crystal & space group & system & method & remark & result \\
\hline
Al$_{2}$In$_{2}$AsSb$_{3}$ & Pm, monoclinic & - & B1WC & - & theoretical widest band gap in the vicinity of the Fermi level 0.565 eV; theoretical E$_{gap}$ (HOMO-LUMO) 0.565 eV \\
PtPd$_{3}$La$_{4}$P$_{2}$As$_{2}$O$_{4}$ & Fmm2, orthorhombic & - & DFT (r2SCAN) & - & DOS within ~0.4 eV of E$_{F}$ 0.365 states/eV per atom; ΔH$_{mix}$ relative to La$_{2}$Pd$_{2}$PAsO$_{2}$ (P4mm) and La$_{2}$Pt$_{2}$PAsO$_{2}$ (P4mm) -6.859 meV per atom \\
MgZn5Se4Te2 & P31m & (10-10) surface, 6.2 Å film & TM & - & E$_{vac}$ − E$_{VBM}$ 6.0 eV \\
Si$_{4}$CSn$_{3}$ & P$\bar{4}$m2, tetragonal & - & rMS-RPBEl & - & theoretical bandgap 0.0 eV \\
SiS & Cmc2$_{1}$, orthorhombic & - & rev-vdW-DF2 & - & V/N 22 Å³/atom \\
Zn$_{2}$Mg$_{2}$S$_{3}$Te & Cm, monoclinic & (010) face, slab thickness = 6.0 Å & hybrid DFT (HSE06) & - & electron affinity 3.0 eV \\
SnAg$_{4}$Au$_{4}$ & I4/mmm, tetragonal & (110) face, slab thickness = 6.3 Å & DFT-PBEsol & doubtful & DOS within ~0.2 eV of E$_{F}$ 0.393 states/eV per atom \\
InPt$_{8}$ & I4/mmm, tetragonal & (100) face, slab thickness = 4.2 Å & hybrid DFT (HSE06) & - & theoretical bandgap 0.0 eV \\
D019 AlLa$_{3}$ & - & (0001) face, slab thickness = 10.7 Å & DFT (r2SCAN) & - & DOS within ~0.2 eV of E$_{F}$ 1.020 states/eV per atom \\
Zr3NiCu2Al3 & P-62m & (10-10) surface, 16.9 Å film & hybrid DFT (HSE06) & - & E$_{vac}$ − E$_{F}$ 3.3 eV \\
Ni$_{3}$PtCo & R3m, rhombohedral & (11$\bar{2}$0) face, slab thickness = 5.1 Å & DFT (r2SCAN) & - & DOS within ~0.2 eV of E$_{F}$ 0.910 states/eV per atom; spin polarization near the Fermi level -54.64 %; maximum site-projected spin moment 2.055 μ_B \\
MnNiSn & F-43m & Al substituting for Ni, 1 in 8 & hybrid DFT (HSE06) & doubtful & DOS within ~0.4 eV of E$_{F}$ 0.349 states/eV per atom \\
AuGdBaSe$_{3}$ & Cmcm, orthorhombic & neutral selenium vacancy defect (next to 2 Au, 2 Ba and 2 Gd), calculated in a cell of 36 atoms & hybrid DFT (HSE06) & doubtful: the step to a band edge, which was taken from another method's bands, may not hold here & theoretical widest band gap in the vicinity of the Fermi level 2.183 eV; theoretical E$_{gap}$ (HOMO-LUMO) 2.183 eV \\
Ni$_{2}$PtMo & Pnma, orthorhombic & neutral molybdenum antisite on the nickel site (site 2 of 2), 32-atom supercell, referenced to the pure elements & PET-OMat-S (machine-learned potential) & - & formation enthalpy 0.6 eV \\
Pd$_{4}$V$_{3}$ & P6/mmm, hexagonal & neutral palladium vacancy defect (14-fold site), Pd-rich case, periodic cell with 28 atoms & DFT-PBEsol & - & formation enthalpy 2.3 eV \\
GaAgSc & P$\bar{6}$2m, hexagonal & (10$\bar{1}$0) face, slab thickness = 12.8 Å & DFT-PBEsol & - & surface formation energy 1.5 J/m² \\
NiPt$_{2}$TiZr$_{2}$ & P2$_{1}$/m, monoclinic & - & DFT (r2SCAN) & - & ΔE$_{f}$ -0.9 eV per atom \\
Ni$_{2}$Hf$_{2}$Mg & - & (100) surface slab, roughly 7 angstroms thick, using the ordered phase's crystallographic axes & hybrid DFT (HSE06) & - & E$_{vac}$ − E$_{F}$ 4.0 eV \\
Ni$_{4}$ScMg$_{3}$ & P4/mmm, tetragonal & neutral nickel vacancy defect (next to 8 Mg and 6 Ni), 32-atom supercell, referenced to the pure elements & DFT (LDA) & doubtful: it includes the strain energy of another functional's geometry & formation enthalpy 0.5 eV \\
ordered Hf$_{0.2}$Zr$_{0.8}$C & I4/mmm, tetragonal & (110) face, slab thickness = 4.7 Å & hybrid DFT (HSE06) & - & theoretical bandgap 0.0 eV \\
Mo$_{5}$Ti$_{3}$ & Im$\bar{3}$m, cubic & - & hybrid DFT (HSE06) & - & theoretical bandgap 0.0 eV \\
FeCoPtNi & R3m & - & DFT (r2SCAN) & - & lowest q = 0 optical phonon frequency ν$_{opt}$ (minus sign if imaginary) -107.6 cm-1 \\
MgBi2F12 & P-1 & sheet, 2 layers & HSE12s & - & E$_{vac}$ − E$_{VBM}$ 12.9 eV \\
MoNi2Si2 & P4/mbm & - & PBEsol+DMFT & - & largest persistent d-electron local moment in the paramagnet 0.032 μ_B; largest instantaneous d-shell magnetic moment 1.720 μ_B \\